formula, space group, system, theory, remark, work function [eV]
SnNi₂Te₂, "P6₃/mmc, hexagonal", "2D sheet, layer count 1", LDA, -, 5.1
ScTe2, Immm, "(100) surface, 11.7 Å film", BEEF-vdW, -, 4.9
Ga₆Au₃Sr₂(101̄0) surface, "P6̄2m, hexagonal", thickness t = 6.8 Å, r2SCAN+rVV10, -, 3.4
BiPt₂Y₂(100) surface, "P4/mbm, tetragonal", thickness t = 7.9 Å, GGA-PBEsol, -, 3.5
MoNiB2, Pnma, "(001) surface, 4.5 Å film", r²SCAN, -, 4.5
La₂SbO₂(101) surface, "I4/mmm, tetragonal", thickness t = 11.5 Å, HSE06, "doubtful: the cells may differ in a second way, such as a distortion that only some of them made, so their differences needn't come from the stated change", 2.0
Sn₂Zn₂Sr(010) surface, "P2₁/m, monoclinic", thickness t = 6.8 Å, r2SCAN+SOC, -, 4.1
ZnAgSc₄(110) surface, "P4/mmm, tetragonal", thickness t = 9.2 Å, r2SCAN+SOC, -, 3.2